Calculated properties

Within PET-OMat-S (machine-learned potential), Mn4VFeGe2N2 (No. 97) is found to have a compression modulus of 102 GPa.